First-principles data

Q: What does r2SCAN meta-GGA give for the (001) surface of TiTa2Si6 [C222]?
A: The ΔE_ads of undissociated H2 at the r²SCAN level is -0.58 eV.

Task: estimate the r2SCAN meta-GGA result for potassium tin oxide (K2SnO2) [No. 2].
Answer: ΔH_f -1.56 eV/atom

Q: What does r2SCAN meta-GGA give for intermetallic Mg2Ti3Pt23 [No. 166]?
A: The ΔH_f is -0.60 eV/atom.

Q: What does r²SCAN+rVV10 give for indium sesquiselenide (In2Se3) [No. 141]?
A: The ΔH_f is -0.67 eV/atom.
Experiment gives In2Se3 (hexagonal) a formation enthalpy of -326 kJ/mol.

Task: estimate the r²SCAN+D4 result for Lu3SeS [No. 129].
Answer: ΔH_f -1.53 eV/atom

Q: What does r²SCAN+rVV10 give for silver magnesium gallium selenide (AgMg2GaSe4) [No. 31]?
A: The volume is 25.3 Å^3/atom.

Q: What does r2SCAN meta-GGA give for manganese palladium antimonide (MnPdSb4) [No. 10]?
A: The shear modulus is 30 GPa and the modulus of elasticity in tension is 78 GPa.

Q: What does r²SCAN+rVV10 give for Cs2MgI2Cl2 [I4/mmm]?
A: The ρ_calc is 4.04 g cm⁻³ and the cohesive energy per atom is 3.24 eV/atom.